Calculated properties

PBEsol on rescaled r2SCAN geometries gives an additional B atom in a-WSi2 (ensemble average over cells, no zero-point contribution) (remark: not checked against measurements; a site's energy may be too low, if the glass itself settled; the glass itself settled at a site, which makes this unsure; a most stable site has a host atom moved to another place, and a lower one may have been missed; a learned potential made the glass) a dissolution energy at the most stable site, per atom, with α-rhombohedral B as reference of -0.11 eV.
PBEsol on rescaled r2SCAN geometries gives an extra C atom in amorphous TaC (in one cell, at the most stable site, with nearby atoms Ta 2.13, Ta 2.15, Ta 2.19, Ta 2.20, Ta 2.36 Å away, without zero-point energy) (remark: not checked against measurements; the glass itself settled at a site, which makes this unsure; a cell of the glass isn't fully settled; a most stable site has a host atom moved to another place, and a lower one may have been missed; a learned potential made the glass) an E_sol per atom at the most stable site, diamond reference of -0.91 eV.
PBEsol on rescaled r2SCAN geometries predicts that an additional C atom in a-TiN (ensemble average over cells, no zero-point contribution) (remark: not checked against measurements; a site's energy may be too low, if the glass itself settled; a most stable site has a host atom moved to another place, and a lower one may have been missed; a learned potential made the glass) has an E_sol per atom at the most stable site, diamond reference of -0.35 eV.
r2SCAN meta-GGA predicts that an additional S atom in a-Ti35Si22N43 (ensemble average over cells, no zero-point contribution) (remark: not checked against measurements; a site's energy may be too low, if the glass itself settled; a most stable site has a host atom moved to another place, and a lower one may have been missed; the glass itself settled at a site, which makes this unsure; a learned potential made the glass) has a solution energy E_sol at the lowest-energy site (per atom, referenced to triplet S2 gas) of -2.19 eV.
PBEsol on rescaled r2SCAN geometries gives an additional N atom in a-W36Si14N50 (in one cell, at the most stable site, with nearby atoms Si 1.69, W 1.87, W 2.17 Å away, without zero-point energy) (remark: not checked against measurements; a learned potential made the glass) an E_sol (most stable site, per atom, vs. N2 gas) of -1.38 eV.
RPBE on rescaled r2SCAN geometries predicts that an additional O atom in a-Ti42C17N41 (1 cell, minimum-energy site, neighbor distances d(Ti) = 1.98, 2.10, 2.13, 2.14 Å, excl. ZPE) (remark: not checked against measurements; a most stable site has a host atom moved to another place, and a lower one may have been missed; a learned potential made the glass) has a solution energy E_sol at the lowest-energy site (per atom, referenced to triplet O2 gas) of -3.64 eV.
PBEsol on rescaled r2SCAN geometries gives an extra O atom in amorphous Cu50Ta50 (in one cell, at the most stable site, with nearby atoms Ta 2.02, Ta 2.05, Ta 2.09, Ta 2.11 Å away, without zero-point energy) (remark: not checked against measurements; a learned potential made the glass) a solution energy E_sol at the lowest-energy site (per atom, referenced to triplet O2 gas) of -3.94 eV.
RPBE on rescaled r2SCAN geometries gives an extra C atom in amorphous Ti35Al15N50 (mean over cells, without zero-point energy) (remark: not checked against measurements; a most stable site has a host atom moved to another place, and a lower one may have been missed; a site's energy may be too low, if the glass itself settled; the glass itself settled at a site, which makes this unsure; a learned potential made the glass) an E_sol per atom at the most stable site, diamond reference of -0.39 eV.